First-principles data

crystal  space group  method  bulk modulus [GPa]
Ni2In-type AlZr2  -  DFT (PBEsol)  110
ordered BiSb0.5As0.5  Fd-3m  r2SCAN+rVV10  65